[PET-OMAD-S (machine-learned potential)] SiGe7 in P-43m: atomic volume = 22.4 Å³/atom